The reaction AsH3(g) → AsH2* + H* (dissociative adsorption) at two bonded surface atoms (bare Si and bare Si) on otherwise H-covered Si(110) (1.25 nm² cell) was studied in r2SCAN+rVV10, where its zero-point correction to the activation barrier (from the adsorbed state) equals -0.10 eV, its zero-point correction to the transition-state energy (relative to the separated reactants) equals -0.02 eV, its zero-point correction to the adsorption energy before reaction equals 0.08 eV and its zero-point correction to the reaction energy (from the separated reactants to the product) equals 0.07 eV.
LaI$_{2}$ (space group I4/mmm) (structure optimized with r2SCAN) was studied in r2SCAN (remark: without dispersion, so weakly bound layers or chains may lie too far apart), where its product ρλ of resistivity and mean free path (constant mean free path, along a) equals 28.1 ×10⁻¹⁶ Ω m², its product ρλ of resistivity and mean free path (constant mean free path, along c) equals 1000 ×10⁻¹⁶ Ω m² and its product ρλ of resistivity and mean free path (constant mean free path, from the conductivity's mean over directions) equals 41.6 ×10⁻¹⁶ Ω m².
the gas-phase dissociative ionization e⁻ + SiCl2(NMe3) → SiCl(NMe3)⁺ + Cl + 2 e⁻ was studied in ωB97M-V//ωB97X-D3(BJ) (remark: not checked against measurements), where its thermochemical threshold energy at 0 K equals 10.23 eV.
Within RPBE, Ti(0001)-supported Mo5 cluster (before reaction with the surface) (remark: the same calculation in r2SCAN+rVV10 missed its lab check; the slab's magnetism may be an artefact) is found to have an energy of the heaped or upright form less the flat-lying form of 0.74 eV.